First-principles data

Q: What does HSE give for the Cd_Ga–F_N center in gallium(III) nitride (charge 0, spin 1/2, about C1 symmetry, nucleus: Ga with 4 N at 1.93 to 1.96 Å, 3.12 Å from the atom with the most spin) (remark: this charge is never the stable one; the isotropic part lacks core polarization)?
A: The Fermi contact term for ⁶⁹Ga is 80.7 MHz and the dipolar hyperfine coupling T(⁶⁹Ga) (A∥ = A_iso + 2T) is 3.51 MHz.

Task: estimate the DD-PBE0 on HSE06 geometries result for the Be_Ga–In_Ga center in beta-gallia (C2/m) (charge +1, spin 1, on the Ga site with 4 O at a mean 1.84 Å and the Ga site with 6 O at a mean 2.00 Å, about C1 symmetry, nucleus: Ga with 6 O at 1.91 to 2.16 Å, 2.16 Å from the atom with the most spin) (remark: the isotropic part lacks core polarization).
Answer: Fermi contact term for ⁶⁹Ga -16.8 MHz and dipolar hyperfine coupling T(⁶⁹Ga) (A∥ = A_iso + 2T) -0.30 MHz

Q: What does DD-PBE0 on HSE06 geometries give for the O_As–Si_As center in gallium(III) arsenide (charge -1, spin 1/2, about C1 symmetry, nucleus: Ga with 3 As at 2.46 to 2.47 Å, with the most spin) (remark: this charge is never the stable one; the isotropic part lacks core polarization)?
A: The Fermi contact term for ⁶⁹Ga is 1545 MHz and the dipolar hyperfine coupling T(⁶⁹Ga) (A∥ = A_iso + 2T) is 68.2 MHz.